Computed values

CuInMoO5 (C2) by DFT-r2SCAN -> density 5.19 g/cm³, energy above competing phases 170 meV/atom, cohesive energy 4.83 eV/atom